{"formula": "lautite (CuAsS)", "sg": "No. 62", "case": "(001)-oriented surface, 8.0-Å-thick slab", "xc": "r²SCAN", "DOS near E_F (about ±0.2 eV) [states/eV per atom]": 0.544}
{"formula": "hcp elemental lead(0001) slab", "case": "11.7-Å-thick slab", "xc": "LDA (VWN)", "DOS near E_F (about ±0.2 eV) [states/eV per atom]": 0.520}
{"formula": "tetragonal Si₃C₂Ge(100) slab", "sg": "No. 119", "case": "9.8-Å-thick slab", "xc": "LDA", "DOS near E_F (about ±0.2 eV) [states/eV per atom]": 0.126}
{"formula": "LaTiGe2", "sg": "Cmcm", "xc": "GGA-PBE", "DOS near E_F (about ±0.2 eV) [states/eV per atom]": 0.638}
{"formula": "orthorhombic HfTi₂N₃", "sg": "No. 71", "xc": "GGA-PBE", "DOS near E_F (about ±0.2 eV) [states/eV per atom]": 0.400}
{"formula": "monoclinic SnGeSe₄", "sg": "No. 10", "case": "freestanding sheet, N = 3 layers", "xc": "rev-vdW-DF2", "remark": "doubtful", "DOS near E_F (about ±0.2 eV) [states/eV per atom]": 0.128}
{"formula": "rutile VO2", "sg": "P42/mnm", "case": "(100) surface, 9.2 Å film", "xc": "GGA-PBE", "DOS near E_F (about ±0.2 eV) [states/eV per atom]": 0.402, "near-E_F spin polarization [%]": 97.89, "maximum atom-resolved spin moment [Bohr magnetons]": 1.372}
{"formula": "orthorhombic titanium monosilicide", "sg": "No. 65", "xc": "PBE+rVV10L", "DOS near E_F (about ±0.2 eV) [states/eV per atom]": 0.567}
{"formula": "tetragonal palladium monosilicide(001) slab", "sg": "No. 129", "case": "20.1-Å-thick slab", "xc": "PW91", "remark": "doubtful", "DOS near E_F (about ±0.2 eV) [states/eV per atom]": 0.272}
{"formula": "orthorhombic PdNiGeSi(100) slab", "sg": "No. 31", "case": "3.4-Å-thick slab", "xc": "GGA-PBE", "DOS near E_F (about ±0.2 eV) [states/eV per atom]": 0.538}
{"formula": "trigonal CaAlAs", "sg": "No. 156", "xc": "GGA-PBEsol", "DOS near E_F (about ±0.2 eV) [states/eV per atom]": 0.108, "Voigt–Reuss–Hill shear modulus [GPa]": 27.61, "Young's modulus (Voigt–Reuss–Hill average) [GPa]": 69.70, "stiffness matrix element C11 [GPa]": 103.4, "stiffness matrix element C12 [GPa]": 35.55, "stiffness matrix element C13 [GPa]": 31.37}
{"formula": "orthorhombic Ta₄V", "sg": "No. 69", "xc": "GGA-PBE", "DOS near E_F (about ±0.2 eV) [states/eV per atom]": 1.339}
{"formula": "NiSi", "case": "(001) film, about 8 Å thick, with Ti for the outermost Ni", "xc": "r2SCAN+SOC", "DOS near E_F (about ±0.2 eV) [states/eV per atom]": 0.738}
{"formula": "orthorhombic Hf₄CN(010) slab", "sg": "No. 65", "case": "7.5-Å-thick slab", "xc": "GGA-PBE", "DOS near E_F (about ±0.2 eV) [states/eV per atom]": 0.814}
{"formula": "1T-titanium(IV) selenide", "case": "freestanding sheet, N = 4 layers", "xc": "rev-vdW-DF2", "DOS near E_F (about ±0.2 eV) [states/eV per atom]": 0.321}
{"formula": "rhombohedral Ti₂CN", "sg": "No. 166", "xc": "LDA", "DOS near E_F (about ±0.2 eV) [states/eV per atom]": 0.319, "⟨v_F⟩ [10⁵ m/s]": 6.165}
{"formula": "rock-salt scandium monosulphide(110) slab", "case": "9.1-Å-thick slab", "xc": "GGA-PBEsol", "DOS near E_F (about ±0.2 eV) [states/eV per atom]": 0.693}
{"formula": "BeNi", "case": "thin film exposing the (110) face, roughly 11 Å in thickness, outermost Be sites occupied by Ga", "xc": "PBE+SOC", "DOS near E_F (about ±0.2 eV) [states/eV per atom]": 0.372}
{"formula": "monoclinic Co₂AgCu₄(100) slab", "sg": "No. 12", "case": "10.5-Å-thick slab", "xc": "vdW-DF-C09", "DOS near E_F (about ±0.2 eV) [states/eV per atom]": 0.783, "near-E_F spin polarization [%]": -59.65, "maximum atom-resolved spin moment [Bohr magnetons]": 1.738}
{"formula": "orthorhombic PtNiGe₂(100) slab", "sg": "No. 31", "case": "3.6-Å-thick slab", "xc": "r2SCAN+rVV10", "DOS near E_F (about ±0.2 eV) [states/eV per atom]": 0.463}
{"formula": "hexagonal Ni₆Ge₂P(101̄0) slab", "sg": "No. 189", "case": "10.6-Å-thick slab", "xc": "GGA-PBEsol", "DOS near E_F (about ±0.2 eV) [states/eV per atom]": 0.444}
{"formula": "orthorhombic TaWN₂(100) slab", "sg": "No. 44", "case": "4.4-Å-thick slab", "xc": "GGA-PBE", "DOS near E_F (about ±0.2 eV) [states/eV per atom]": 0.910}
{"formula": "tetragonal titanium monoaluminide(100) slab", "sg": "No. 129", "case": "9.8-Å-thick slab", "xc": "r2SCAN+rVV10", "DOS near E_F (about ±0.2 eV) [states/eV per atom]": 0.877}
{"formula": "tetragonal LaCu₂Ge₂(100) slab", "sg": "No. 139", "case": "8.5-Å-thick slab", "xc": "GGA-PBE", "DOS near E_F (about ±0.2 eV) [states/eV per atom]": 0.521}